PtV15 (Pm-3m, #221), H_{i}^0 defect, 32-atom cell, V-rich
functional: r2SCAN
formation enthalpy: -0.37 eV